First-principles data

r²SCAN+rVV10 run on bare NiSi(010) surface, indexed in Pnma with b as the shortest axis, reaction Hf(NEtMe)4 → HfC9H24N3* + C3H8N* (Hf(NEtMe)4 = tetrakis(ethylmethylamido)hafnium), 2.26 nm² periodic slab model (remark: this method missed its lab check on barriers; the slab has a lower form) finished: activation energy from the adsorbed state = 0.27 eV, transition-state energy referenced to the reactants at infinite separation = -2.94 eV
optB88-vdW//r²SCAN+rVV10 run on clean Cu(111) surface, reaction Ru(tmm)(CO)3 → Ru(CO)3* + tmm* (Ru(tmm)(CO)3 = tricarbonyl(trimethylenemethane)ruthenium), 0.88 nm² periodic slab model (remark: r2SCAN+rVV10 missed its lab check on barriers; a lower, reacted state exists; crowded by its periodic images; the saddle covers only part of the step; the saddle may be that of another motion) finished: activation energy from the adsorbed state = 0.09 eV